According to rev-vdW-DF2, tetragonal Ta₅V (P4/mmm, tetragonal) has an electronic density of states near the Fermi level (within about 0.2 eV) of 1.477 states/eV per atom.

According to HSE03, tetragonal TaGaP (P4/nmm, tetragonal) (same cell size and shape as TaSiP) has an electronic density of states near the Fermi level (within about 0.2 eV) of 0.301 states/eV per atom.

At the DFT (PBEsol) level, LaScNi2Sn2 (P-3m1) (+2.25% shear strain between [11-20] and [0001]) shows an electronic density of states near the Fermi level (within about 0.2 eV) of 0.493 states/eV per atom, an E_strain of 1.583 meV atom⁻¹ and a shearing stress (τ) of 1.112 GPa.

At the DFT-LDA level, BaRh3B2 (P6/mmm) shows an electronic density of states near the Fermi level (within about 0.2 eV) of 0.320 states/eV per atom.

According to mBEEF, orthorhombic Ir₃Ga (Cmmm, orthorhombic) has an electronic density of states near the Fermi level (within about 0.2 eV) of 0.667 states/eV per atom and a mean Fermi speed of 5.190 10⁵ m/s.

At the SG4 level, W5Mo3 (Pm) shows an electronic density of states near the Fermi level (within about 0.2 eV) of 0.449 states/eV per atom.

At the optB88-vdW level, trigonal Y₃ScC₂Se₂ (P3m1, trigonal) shows an electronic density of states near the Fermi level (within about 0.2 eV) of 0.055 states/eV per atom.

At the HSE06 hybrid DFT level, orthorhombic TaRuIrCu (Pmmm, orthorhombic) shows an electronic density of states near the Fermi level (within about 0.2 eV) of 0.712 states/eV per atom and a mean Fermi speed of 3.486 10⁵ m/s.

At the DFT-LDA level, tetragonal Y₄ZrCu (P4/mmm, tetragonal) (same cell size and shape as Sc₄ZrCu) shows an electronic density of states near the Fermi level (within about 0.2 eV) of 0.993 states/eV per atom.

According to HSE06 hybrid DFT, tetragonal CaAgZnSi₂ (I4̄m2, tetragonal) (+1.5% (001) biaxial strain) has an electronic density of states near the Fermi level (within about 0.2 eV) of 0.158 states/eV per atom, an E_strain of 4.009 meV atom⁻¹ and a direction-averaged in-plane stress σ_ip (positive for tension) of 2.139 GPa.

At the HSE06 hybrid DFT level, orthorhombic NiSbSe (Pmn2₁, orthorhombic) shows an electronic density of states near the Fermi level (within about 0.2 eV) of 0.458 states/eV per atom.

According to r2SCAN meta-GGA, monoclinic GaAl₃PN₃ (Pm, monoclinic) has an electronic density of states near the Fermi level (within about 0.2 eV) of 0.030 states/eV per atom, a shear modulus (VRH average) of 96.86 GPa, an E_VRH of 242.1 GPa, an isotropic Poisson ratio (VRH) of 0.249, a hardness (Vickers, empirical estimate) of 14.63 GPa and a speed of sound (longitudinal, polycrystalline) of 8.871 km/s.